Computed values

melt-quenched amorphous B₃₀C₅₅N₁₀Si₅ (density 2.937 g/cm³) / r²SCAN+rVV10 (remark: a learned potential made the glass) / tensile modulus: 446 GPa / average coordination number: 3.81 / average bond length d_avg: 1.601 Å / formation energy: 0.242 eV per atom / pressure P: 9.5 GPa
melt-quenched amorphous B₀.₅₁C₀.₂₉N₀.₁₅H₀.₀₅ (density 2.817 g/cm³) / r²SCAN+rVV10 (remark: a learned potential made the glass) / tensile modulus: 450 GPa / average coordination number: 4.18 / average bond length d_avg: 1.608 Å / formation energy: 0.00236 eV per atom / pressure P: 15 GPa
melt-quenched amorphous B₄₀C₆₀ (density 2.597 g/cm³) / r²SCAN+rVV10 (remark: a learned potential made the glass) / tensile modulus: 364 GPa / average coordination number: 3.84 / average bond length d_avg: 1.587 Å / formation energy: 0.435 eV per atom / pressure P: 5.2 GPa
melt-quenched amorphous C₀.₉₅H₀.₀₅ (density 3.017 g/cm³) / r²SCAN+rVV10 (remark: a learned potential made the glass) / tensile modulus: 672 GPa / average coordination number: 3.67 / average bond length d_avg: 1.522 Å / formation energy: 0.568 eV per atom / pressure P: 6.8 GPa